First-principles data

[HSE06 hybrid DFT] LiNiOF2 (P21/c): calculated E_gap = 4.77 eV
[r²SCAN+rVV10] PtIn6Bi2 (P-62m): N(EF) = 0.42 per eV per atom
[r²SCAN+U] CuMg2WO6 (P1): shortest W–O bond length = 1.81 Å, shortest Cu–O bond length = 1.89 Å, shortest Mg–O bond length = 2.01 Å
[r2SCAN meta-GGA] Y2MgNi2 (P4/mbm): average Bader volume per Y atom = 17.0 Å3, average Bader volume per Mg atom = 12.7 Å3, average Bader volume per Ni atom = 27.1 Å3
[HSE06 hybrid DFT] Cs6Fe2O5 (Cm): maximum magnitude of the atomic-sphere moment μ(Fe) = 3.25 μ_B, maximum magnitude of the atomic-sphere moment μ(O) = 0.14 μ_B
[r2SCAN meta-GGA] HoCoGa (Pnma): largest sphere-integrated spin magnetic moment (4f moments omitted) = 1.40 μ_B, mean spin splitting ⟨ΔEs⟩ of the filled bands (topmost 1 eV) = 0.044 eV, mean spin-splitting energy over the first 1 eV of the unoccupied bands = 0.063 eV, maximum current spin polarization = 17 %, energy difference E_non-AM − EAM between the most stable non-altermagnetic and altermagnetic orders = 19 meV per magnetic atom
[r²SCAN+rVV10] C6H6ClCuNO3 (P-1): 2p orbital population per C atom (occupied states) = 2.5, barycentre of the filled part of the C 2p band referenced to the valence band edge Ev = -5.54 eV, 2p orbital population per O atom (occupied states) = 4.8, barycentre of the filled part of the O 2p band referenced to the valence band edge Ev = -4.62 eV, 3p orbital population per Cl atom (occupied states) = 5.6, barycentre of the filled part of the Cl 3p band referenced to the valence band edge Ev = -2.04 eV
[r2SCAN meta-GGA] Ca2MgCu3Ga4 (P-4m2): resistivity × MFP, worst axis = 15.2 ×10⁻¹⁶ Ω m²